Formula  Space group  System  Theory  Remark  Relative volume change [%]
stannite InZn2CuSe4  -  external pressure of 2 GPa  PBE  -  -3.308
hexagonal ZnPbTe2  P-6m2, #187  external pressure of 1 GPa  PBE+D3(BJ)  -  -4.957
Pb3ZnS4  R-3m  at 0.5 GPa  PBEsol  -  -0.743
HfPb5C3Ge3  P3m1  at 2 GPa  PBEsol  -  -2.950
Ti3V2N5  R-3m  at 5 GPa  r2SCAN  -  -1.547
tetragonal Pb2NaCsBr6  P4/mmm, #123  external pressure of 1 GPa  PBEsol  -  -4.253
ScCdInO4  R3m  at 7.5 GPa  PBEsol  -  -4.515
BaScIr6Si4  P6/mmm  at 3 GPa  PBEsol  -  -1.425
tetragonal BiSbO4  P-4m2, #115  external pressure of 5 GPa  PBEsol  -  -3.338
rhombohedral WTiN2  R-3m, #166  external pressure of 1.5 GPa  PBE  -  -0.470
tetragonal Ga2YLaO6  P4/mmm, #123  external pressure of 3 GPa  PBEsol  -  -1.456
rhombohedral Sn2Cu3Ni3  R-3m, #166  external pressure of 5 GPa  PBE  -  -3.312
SiSn  P63mc  at 4 GPa  PBEsol  -  -5.497
rhombohedral ZrHfCa2S6  R3, #146  external pressure of 4 GPa  PBE  -  -5.150
Ti2TaCu3  P3m1  at 15 GPa  PBEsol  -  -8.677
rhombohedral WVN2  R-3m, #166  external pressure of 20 GPa  PBE  doubtful  -5.164
tetragonal SnCdO2  P4/nmm, #129  external pressure of 1.5 GPa  rVV10  -  -3.889
rhombohedral Zr3SrO6  R32, #155  external pressure of 5 GPa  PBEsol  -  -3.054
BaTiO2S  P4/mmm  at 5 GPa  PBEsol  -  -3.686
ScInN2  R-3m  at 6 GPa  PBEsol  -  -2.836
trigonal ordered Al0.5In0.5As  P-3m1, #164  external pressure of 1 GPa  rVV10  -  -2.486
Ruddlesden-Popper TiSr2O4  -  external pressure of 10 GPa  PBEsol  -  -6.051
3R-WSe2  -  external pressure of 3 GPa  PBE+D3(BJ)  -  -4.732
rhombohedral AlInSe3  R-3c, #167  external pressure of 4 GPa  PBE  -  -6.073
trigonal SnHf2O6  P-3m1, #164  external pressure of 7.5 GPa  PBEsol  -  -2.823
trigonal MoW2VS8  P3m1, #156  external pressure of 0.5 GPa  PBE+D3(BJ)  -  -0.964
tetragonal SnZnO2  P4mm, #99  external pressure of 4 GPa  PBE+D3(BJ)  -  -11.51
low cristobalite (SiO2)  -  external pressure of 3 GPa  PBEsol  -  -15.78
trigonal MoNbN2  P-3m1, #164  external pressure of 15 GPa  LDA  -  -3.718
hexagonal CuO  P63/mmc, #194  external pressure of 4.5 GPa  PBE+D3(BJ)  -  -8.454
hexagonal SnCo4P  P-6m2, #187  external pressure of 4 GPa  PBE  -  -2.114
tetragonal Ag2SrSi2  I4/mmm, #139  external pressure of 4 GPa  PBE  -  -4.832